First-principles data

At the r2SCAN level, Y₄Pd₂Ag in R3̄m shows a mean atomic volume of 24.6 Å3/atom.
At the r2SCAN level, HfPt₈ in I4/mmm shows a mean atomic volume of 15.6 Å3/atom.
According to r2SCAN, BaGaSn in P6̄m2 has a mean atomic volume of 31.8 Å3/atom.
At the r2SCAN+rVV10 level, Mn₂SnSe₄ in Pnma shows a mean atomic volume of 24.3 Å3/atom.
At the r2SCAN+rVV10 level, Sr8Bi4OF2 in I4/mmm shows a mean atomic volume of 29.6 Å3/atom.
According to r2SCAN, Sc3MgHf2 in P4/mmm has a mean atomic volume of 23.4 Å3/atom.
According to r2SCAN+rVV10, BaPdBi₂ in Cmcm has a mean atomic volume of 30.5 Å3/atom.
At the r2SCAN level, SrRhGeN in P4/nmm shows a mean atomic volume of 17.8 Å3/atom.
At the r2SCAN+U level, Ca₂ZnMnO₅ in Cmc2₁ shows a mean atomic volume of 11.6 Å3/atom.
According to r2SCAN+rVV10, Y₃Ag₄InS₈ in R3̄m has a mean atomic volume of 20.8 Å3/atom.
According to r2SCAN+U, V₄O₇F₅ in P1 has a mean atomic volume of 12.2 Å3/atom.
At the r2SCAN+rVV10 level, C₂₆H₁₆N₈O₂ in P1̄ shows a mean atomic volume of 10.0 Å3/atom.
According to r2SCAN, SrScAsH₂ in Cmcm has a mean atomic volume of 17.1 Å3/atom.
At the r2SCAN level, Pd₆CuAs in I4/mmm shows a mean atomic volume of 14.5 Å3/atom.
At the r2SCAN level, Zr2Ni17 in R-3m shows a mean atomic volume of 11.7 Å3/atom.
According to r2SCAN, Ni₇Pt₂Cu in P1̄ has a mean atomic volume of 11.8 Å3/atom.